An ordered monolayer of the phosphonic acid C8H19O3P (R-PO(OH)2 → RPO3H* + ½ H2, R = octyl) on bare (110)-oriented RuAl surface was studied in r2SCAN+rVV10 on rev-vdW-DF2 geometries (remark: not checked against measurements; r2SCAN+rVV10's magnetism here may be an artefact; a small difference, which magnifies errors), where its ΔE per added molecule (3.19 → 3.99 molecules/nm², ΔE < 0 favorable) equals -2.6 eV. a Si dangling bond (backed by two O and one Si) near the interface of SiO2 on Si(111) (1.4 Å into the amorphous SiO2 from interface 1, total charge 0, reaction: Si• + H2O → Si-OH + H) was studied in HISS (remark: one path at one site in one model; the bonds that change differ from those named; the released atom ends up bonded, not free; an end point may not be fully relaxed; only one step of a longer route, starting from an intermediate; not checked against measurements), where its transition-state energy relative to the isolated neutral dangling bond and gas-phase H2O equals -0.26 eV. A pair made of S substituting for N and a vacant N site in 2H-AlN (charge -1, spin 1/2, about C1 symmetry, nucleus: Al with 3 N at 1.93 to 1.95 Å, 2.91 Å from the atom with the most spin) was studied in PBEsol on HSE06 geometries (remark: the isotropic part lacks core polarization), where its a_iso(²⁷Al) equals 167 MHz and its axial part b of the aluminum-27 hyperfine interaction (A∥ = A_iso + 2b) equals 12.5 MHz. A pair made of a substitutional Au impurity and a substitutional Sn impurity in Si-I (charge 0, spin 1/2, about Cs symmetry, nucleus: Si with 4 Si at 2.36 to 2.37 Å, 3.82 Å from the atom with the most spin, mean of 2 alike) was studied in HSE (remark: the isotropic part lacks core polarization), where its A_iso(²⁹Si) equals -12.3 MHz and its A_dip(²⁹Si) (A∥ = A_iso + 2A_dip) equals -2.60 MHz. Within r2SCAN+rVV10//rev-vdW-DF2, CH3C(CH3)CH3* → CH3C(CH2)CH3* + H* on N-precovered, Si-terminated tetragonal WSi2(112) (7.2 N/nm²) (cell cross-section 1.24 nm^2) (remark: not checked against measurements; the surface itself rearranges) is found to have a reaction energy E_rxn, non-interacting separate adsorbates of 0.36 eV. Ti diffusion along the Σ13 (31-40)[0001] symmetric tilt grain boundary in hcp Ru was studied in RPBE (remark: the same calculation in r2SCAN missed its lab check), where its Ti_Ru–V_Ru pair migration barrier along [0001] equals 1.57 eV, its Ti_Ru–V_Ru pair migration barrier along [5-720] equals 1.70 eV and its titanium interstitial or interstitialcy migration barrier in the [0001] direction equals 1.03 eV. Within r2SCAN+rVV10, the reaction O-H* + TiCp(OMe)3 → O-Ti(C5H5)(OMe)2* + MeOH (first ligand exchange) on α-cristobalite SiO2(101) at a hydroxyl coverage of 4.9 nm⁻² (one OH per silanol Si) (slab area 1.63 nm² per cell) is found to have a zero-point energy correction to the activation barrier from the adsorbed state of -0.07 eV, a ZPE(TS) − ZPE(separated reactants) of -0.04 eV, a zero-point vibrational energy (ZPVE) correction to the adsorption energy prior to reaction of 0.02 eV and a zero-point energy correction to the reaction energy (separated reactants to separated products) of -0.01 eV. Within r2SCAN on PBEsol geometries, randomly placed Sn atoms on Ta sites in Ta (Im-3m) (c = 3.0/100 per lattice site) is found to have an estimated relative weight of Ta states in the Fermi-level PDOS of 99 % and an estimated relative weight of Sn states in the Fermi-level PDOS of 1 %.